{"formula": "magnesium silicide (Mg3Si2)", "sg": "P4/mbm", "xc": "PET-OMAD-S (machine-learned potential)", "bulk modulus [GPa]": 59}
{"formula": "Ca4Zn3Cu3Al2 intermetallic", "sg": "Pm", "xc": "r2SCAN meta-GGA", "bulk modulus [GPa]": 62}